CH3CH2OH(ads) → CH3CHOH(ads) + H(ads) on Ir(111) at a Cl precoverage of 7.8 nm⁻², cell cross-section 1.03 nm^2; optB88-vdW//rev-vdW-DF2 (remark: the same calculation in rev-vdW-DF2 missed its lab check on clean surfaces' barriers; the search may have missed a lower arrangement of the layer; the barrier may be too low, as DFT didn't follow the whole path); reverse activation barrier from the separately adsorbed products: 0.25 eV; energy of the transition state relative to the gas-phase reactant: 0.26 eV
dissociation of adsorbed Si2H6 into adsorbed SiH3SiH2 and H on Co/Si-terminated CoSi(100) at a preadsorbed Si coverage of 13.7 nm⁻², cell cross-section 1.17 nm^2; harmonic transition-state theory on r²SCAN+rVV10//rev-vdW-DF2 (remark: the same calculation in rev-vdW-DF2 missed its lab check on clean surfaces' barriers; the slab's lower magnetic state isn't used); log10 of the forward rate constant in s⁻¹ (200 °C): 7.3; log10 of the forward rate constant in s⁻¹ (300 °C): 8.1; log10 of the forward rate constant in s⁻¹ (400 °C): 8.6; log10 of the backward rate constant in s⁻¹ (300 °C, per site at unit coverages): -0.9; log10 of the reaction probability per collision from the gas (300 °C): -3.8